Calculated properties

| Formula | Space group | Method | Result |
|---|---|---|---|
| ZrAuSn2 | P4/mmm | DFT (r2SCAN) | unscreened plasma energy of free electrons 5.74 eV; least unscreened plasma energy over polarisations 5.65 eV; lowest plasmon 14.67 eV; plasmonic quality −ε1/ε2 at 633 nm 0.12; sunlight absorbed by an opaque piece 34 %; daylight through a 10 nm film 18 % |
| intermetallic Y2HfPt4Ga3 | P-4m2 | DFT (r2SCAN) | unscreened plasma energy of free electrons 3.16 eV; least unscreened plasma energy over polarisations 2.15 eV; lowest plasmon 14.54 eV; plasmonic quality −ε1/ε2 at 633 nm 0.04; sunlight absorbed by an opaque piece 45 %; daylight through a 10 nm film 30 % |
| intermetallic Ta4NbRu | Cmmm | DFT (r2SCAN) | unscreened plasma energy of free electrons 5.70 eV; least unscreened plasma energy over polarisations 4.20 eV; lowest plasmon 14.75 eV; sunlight absorbed by an opaque piece 36 %; daylight through a 10 nm film 13 %; width of hyperbolic range 0.00 eV |
| scandium nickel germanide (Sc3Ni2Ge4) | C2/m | DFT (r2SCAN) | unscreened plasma energy of free electrons 2.87 eV; least unscreened plasma energy over polarisations 1.95 eV; lowest plasmon 16.64 eV; sunlight absorbed by an opaque piece 48 %; daylight through a 10 nm film 26 %; width of hyperbolic range 0.00 eV |
| hafnium carbide (Hf6C) | P-31m | DFT (r2SCAN) | unscreened plasma energy of free electrons 2.40 eV; least unscreened plasma energy over polarisations 2.16 eV; lowest plasmon 8.78 eV; sunlight absorbed by an opaque piece 46 %; daylight through a 10 nm film 21 %; width of hyperbolic range 0.00 eV |
| intermetallic GaAlSn | P21/m | DFT (r2SCAN) | unscreened plasma energy of free electrons 9.07 eV; least unscreened plasma energy over polarisations 7.70 eV; lowest plasmon 14.11 eV; plasmonic quality −ε1/ε2 at 633 nm 1.6; sunlight absorbed by an opaque piece 12 %; daylight through a 10 nm film 10 % |
| scandium platinum germanide (Sc4PtGe3) | Pmm2 | DFT (r2SCAN) | unscreened plasma energy of free electrons 2.99 eV; least unscreened plasma energy over polarisations 1.85 eV; lowest plasmon 15.43 eV; plasmonic quality −ε1/ε2 at 633 nm 0.02; sunlight absorbed by an opaque piece 47 %; daylight through a 10 nm film 31 % |
| molybdenum rhodium boride (MoRh2B4) | Immm | DFT (r2SCAN) | unscreened plasma energy of free electrons 4.51 eV; least unscreened plasma energy over polarisations 3.64 eV; lowest plasmon 22.96 eV; sunlight absorbed by an opaque piece 43 %; daylight through a 10 nm film 18 %; width of hyperbolic range 0.00 eV |
| calcium indium silicide (Ca2InSi) | P21/m | DFT (r2SCAN) | unscreened plasma energy of free electrons 2.50 eV; least unscreened plasma energy over polarisations 1.46 eV; lowest plasmon 12.28 eV; sunlight absorbed by an opaque piece 56 %; daylight through a 10 nm film 29 %; width of hyperbolic range 0.26 eV |
| intermetallic Ba3PtAu2 | Cmmm | DFT (r2SCAN) | unscreened plasma energy of free electrons 4.25 eV; least unscreened plasma energy over polarisations 4.05 eV; lowest plasmon 8.97 eV; sunlight absorbed by an opaque piece 53 %; daylight through a 10 nm film 42 %; width of hyperbolic range 0.00 eV |
| intermetallic Ba6AgIn5 | Cmmm | DFT (r2SCAN) | unscreened plasma energy of free electrons 3.11 eV; lowest plasmon 9.07 eV; plasmonic quality −ε1/ε2 at 633 nm 0.51; sunlight absorbed by an opaque piece 39 %; daylight through a 10 nm film 35 %; width of hyperbolic range 0.00 eV |
| intermetallic Ni3Al2 | Fdd2 | DFT (r2SCAN) | unscreened plasma energy of free electrons 3.67 eV; least unscreened plasma energy over polarisations 2.68 eV; lowest plasmon 18.29 eV; plasmonic quality −ε1/ε2 at 633 nm 0.07; sunlight absorbed by an opaque piece 43 %; daylight through a 10 nm film 29 % |